Calculated properties

| crystal | symmetry | system | theory | remark | highest zone-center phonon [cm-1] |
|---|---|---|---|---|---|
| Ba2ZnF6 | P-3m1 | +1.5% uniaxial strain along [0001], other dimensions held | DFT-PBEsol | without LO-TO splitting | 439 |
| Ga4CdSb4Te | R3m | cell parameters taken from CdGa4Bi4Te | DFT-PBEsol | without LO-TO splitting | 193 |
| A15 IrV3 | Pm-3n | -1.5% axial strain in the [001] direction | DFT-HSE06 | without LO-TO splitting | 341 |
| Cd3BeS2Se2 | R3m | - | DFT-r2SCAN | without LO-TO splitting | 592 |
| Sn3SeTe2 | P-3m1 | on the lattice of Ge3SeTe2 | DFT-PBEsol | without LO-TO splitting | 180 |
| AlGa2P3 | C222 | - | DFT-PBEsol | without LO-TO splitting | 444 |
| Al3PAs2 | P3m1 | - | PET-OMAD-S (machine-learned potential) | without LO-TO splitting | 423 |
| AlAu4Ti | Cmmm | - | EAM (force field) | without LO-TO splitting | 206 |